| Compound | Symmetry | Theory | Result |
|---|---|---|---|
| monoclinic LaY3Hf2Zr2O14 | No. 12 | r2SCAN meta-GGA | mean bond length at the Hf site for 6-fold coordination 2.064 Å; mean bond length at the Zr site for 6-fold coordination 2.088 Å |
| triclinic Hf5ZrS2Se10 | No. 1 | HSE06+D3 | mean bond length at the Hf site for 6-fold coordination 2.639 Å |
| monoclinic HfZr2N3 | No. 11 | r2SCAN meta-GGA | mean bond length at the Hf site for 6-fold coordination 2.246 Å |
| TiHfZrTaSe8 | Cm | r²SCAN+D3(BJ) | mean bond length at the Hf site for 6-fold coordination 2.644 Å; mean bond length at the Zr site for 6-fold coordination 2.672 Å |
| monoclinic ordered Hf0.5Zr0.5Ta2MoC3 | No. 6 | r2SCAN meta-GGA | mean bond length at the Hf site for 6-fold coordination 2.283 Å; mean bond length at the Zr site for 6-fold coordination 2.298 Å |